Compound	Space group	System	lab value	Method	Result
Lu2RuTe2	#122	-	-	hybrid DFT (HSE06)	calculated band gap 0.00 eV
Co2MnSn	Fm-3m	-	ordered moment 4 μB (L2_1, for Mn); Co2MnSn (Fm-3m): saturation magnetisation 0.993 T (298 K, effective magnetisation, includes small anisotropy contribution; 100 nm film, ferromagnetic resonance)	DFT (r2SCAN)	largest atomic moment 3.40 μB; magnetisation 1.15 T; size of the spin polarisation at Fermi level 29 %; lead of parallel spins over the best other order 102.7 meV per magnetic atom
Ba2IrTaS6	#164	start: r²SCAN	-	GW (G0W0 from r2SCAN)	calculated band gap 1.76 eV
Cs2MnO2	#139	-	-	r2SCAN+rVV10	calculated least direct gap 0.85 eV
TlBa2NbO6	C2/m	-	-	hybrid DFT (HSE06)	calculated least direct gap 3.88 eV; density 7.50 g/cm³; energy above competing phases -26 meV/atom
K3TaTe4	#217	-	-	r2SCAN+rVV10	volume 37.8 Å³ per atom
Li2FeO3	#5	-	-	r2SCAN+U	density 3.81 g/cm³; energy above competing phases 0 meV/atom
LuAlO3	#148	-	-	hybrid DFT (HSE06)	formation energy -3.42 eV per atom
USiB	#62	-	-	DFT (r2SCAN)	magnetic moment 0.00 μB per atom
RaGa2Cl8	#89	-	-	optB86b-vdW	magnetic moment 0.00 μB per atom
BaS2O7	#1	-	-	an optimally tuned hybrid (PBE-based)	tuned share of exact exchange at short range 42.7 %; spread of the Wannier function that it's tuned on 2.73 Å²
V3PTe3	#176	-	-	DFT (r2SCAN)	magnetic moment 0.00 μB per atom